DFT results

1. Cd2Hg2SeTe3 (Ima2): LDA (remark: doubtful: it includes the strain energy of another functional's geometry) energy relative to the Amm2 order 5.820 meV/atom
2. Pt3ZnPbSb (platinum zinc lead antimonide) (P2_1/m): HSE06 (remark: doubtful: it includes the strain energy of another functional's geometry) energy relative to the Amm2 order -11.62 meV/atom
3. PbHg3Te4 (lead mercury telluride) (Cm): PET-MAD-S 1.6 (machine-learned potential) (remark: doubtful: a label or description may not fit the structure that was computed) energy relative to the Amm2 order -0.164 meV/atom
4. Ti3Ir2NiIn2Si (Amm2), Pm order with 30% unlike pairs: r2SCAN (remark: doubtful: a label or description may not fit the structure that was computed) energy relative to the Amm2 order 0.000 meV/atom